DFT results

formula; symmetry; case; functional; remark; result
HBr-adsorbed α-quartz SiO₂(0001) (4.9 molecules/nm², initially bare with Si–O–Si termination); -; 1.44 nm^2 surface supercell; r²SCAN+rVV10; a rebuilt layer, which a real surface needn't reach; surface-modification-induced change in vacuum level relative to the electrostatic potential at the slab center -0.72 eV
amorphous InGaZnO₄; -; "In atom (bonded to 6 O; 3.64 Å from the defect) at an O vacancy holding one H (charge -1; as H on metal; the missing O was bonded to 2 In and 1 Zn; nearest metals In at 1.9 Å, Zn at 2.2 Å, In at 2.2 Å, Ga at 3.3 Å and Ga at 3.6 Å)"; r2SCAN; "not checked against measurements; a learned potential made the glass; it may ionize in a larger cell; metals trap two of the electrons, and in HSE06 such forms are almost never as stable as charge +1; includes a lasting rearrangement of the glass; without the cell's charged background, about 0.2 eV higher per unit of positive charge; with the core hole its sign may differ"; "In 1s BE shift (initial state only) vs. mean In BE of the defect-free film 0.14 eV; In 1s BE shift (initial state only, same atom, defective minus pristine) 0.14 eV"
H-terminated Si₀.₅Ge₀.₅(100)-(2×1) (one H per dimer atom); -; "O atom (in CO; bonded to C) of reacted CO (inserted into a surface Ge-Si bond), θ = 0.82 nm⁻²"; HSE06 ΔSCF on r²SCAN+rVV10 geometries; "one random arrangement of the alloy; other products may be lower; less sure, as electrons probably drifted into a level that the hole pulls down"; binding energy E_b of the oxygen 1s level with respect to the vacuum level of the surface without adsorbates (calibrated to one measured line) 535.61 eV
2H-MoSe₂; -; Nᵢ center; HSE06; "a lower state may be missing; this method missed its lab check"; "highest stable charge state 1 e; lower limit of the stable charge states -1 e"
zero-bias junction of w-GaN(0001) with C-terminated TiC(111) on both sides; -; single-domain film of 8 cation layers, rocksalt TiC strained to the film lattice; r²SCAN+rVV10; "not checked against measurements; an interface reacted; a band edge is near the Fermi level in r2SCAN+rVV10, so carriers may spill into the film"; "zero-field P_z of the mid-film structure (layered hexagonal reference) 137.7 μC/cm²; mid-film electric displacement 142.5 μC/cm²"
Si dangling bond (backed by two N and one O) with Sb in place of the Si near the interface of SiO2 on Si3N4; -; d_int = 0.7 Å (in a-Si₃N₄, from interface #2); HSE06; "one site in one model; this method missed its lab check"; 0/-1 CTL referenced to the VBM of amorphous Si₃N₄ 3.05 eV
amorphous phase of In-Ga-Zn-O with 1:1:2 cation stoichiometry; -; "Ga atom (bonded to 4 O; 3.57 Å from the defect) at an O vacancy holding one H (charge -1; as H on metal; the missing O was bonded to 2 Ga and 1 Zn; nearest metals In at 1.8 Å, Zn at 2.1 Å, Ga at 2.7 Å, In at 3.0 Å and Ga at 3.1 Å)"; r2SCAN; "such values missed their lab check; a learned potential made the glass; it may ionize in a larger cell; metals trap two of the electrons, and in HSE06 such forms are almost never as stable as charge +1"; "C_Q(⁷¹Ga) 20.6 MHz; EFG asymmetry parameter η 0.34"
Si(100)-(2×1) passivated with one H per dimer atom (two per dimer); -; etch step (*Si)2(*SiH)SiH + H2(g) → (*Si)2SiH2 + *SiH2 (H2 breaking the Si-Si dimer bond), 1.18 nm^2 surface supercell; transition-state theory on HSE06-D3(BJ)//r²SCAN+rVV10; r2SCAN+rVV10 missed its lab check on barriers; "lg(r/s⁻¹) per free surface site at 25 °C, starting from the gas at a pressure of 1 Torr -36.4; lg(r/s⁻¹) per free surface site at 250 °C, starting from the gas at a pressure of 1 Torr -18.8; lg(r/s⁻¹) per free surface site at 600 °C, starting from the gas at a pressure of 1 Torr -9.3"
gaseous AsMe3; -; name: trimethylarsine; ωB97M-V without VV10//ωB97X-D3(BJ); not checked against measurements; mean electronic polarisability at zero frequency 11.0 Å^3
Mo vacancy in a stack of amorphous Al2O3 between Mo(110) electrodes with 6.2 more O per nm²; -; electrode surface layer at interface 1, local coordination 6×Mo + 3×O, areal concentration 8.9×10¹³ cm⁻²; HSE06; "one site in one model; a hybrid's energy for a metal is a doubtful reference; not checked against measurements"; formation energy at the electrode's Fermi level (against bcc Mo) 1.37 eV
TaC; No. 225; Si randomly substituted for Ta, concentration 6% on the tantalum sublattice, 2.9 per 100 sites overall; PBEsol; -; "atomic RMSD from ideal lattice sites 0.05 Å; largest principal strain against the perfect crystal at equal volume (in any cell, uncertain by up to 2 points) 0.1 %"
CHICO(ads) → CICO(ads) + H(ads) on the Ru(0001) surface; -; -; harmonic transition-state theory on RPBE//rev-vdW-DF2; "probably too high; only an estimate, as no saddle converged; further bonds break past the saddle"; "log10(k_1/s⁻¹), forward step, T = 200 °C -13.9; log10(k_1/s⁻¹), forward step, T = 300 °C -8.9; log10(k_1/s⁻¹), forward step, T = 400 °C -5.3; log10 of the reactive sticking coefficient at 300 °C -11.8"